Computed values

| Crystal | System | Functional | Remark | Initial-state In 1s core-level binding energy shift relative to the In average in the defect-free film [eV] | Initial-state ΔBE(In 1s) vs. the same atom without the defect [eV] |
|---|---|---|---|---|---|
| amorphous indium gallium zinc oxide with an atomic ratio of In:Ga:Zn = 3:1:2 | In atom (bonded to 6 O; 3.56 Å from the defect) at an O vacancy holding one H (charge +1; as H on metal; the missing O was bonded to 2 In, 1 Ga and 1 Zn; nearest metals Zn at 2.0 Å, In at 2.1 Å, Ga at 2.3 Å, In at 2.5 Å and Zn at 3.2 Å) | r2SCAN meta-GGA | not checked against measurements; a learned potential made the glass; without the cell's charged background, about 0.2 eV higher per unit of positive charge; with the core hole its sign may differ | 0.11 | -0.01 |
| glassy InGaZnO$_{4}$ | In atom (bonded to 6 O; 3.99 Å from the defect) at an O vacancy holding two H (charge 0; as two H on metals; the missing O was bonded to 3 In and 1 Zn; nearest metals In at 1.8 Å, Zn at 2.0 Å, In at 2.2 Å, In at 2.6 Å and Ga at 3.5 Å) | r2SCAN meta-GGA | not checked against measurements; a learned potential made the glass; includes a lasting rearrangement of the glass; with the core hole its sign may differ | -0.14 | -0.19 |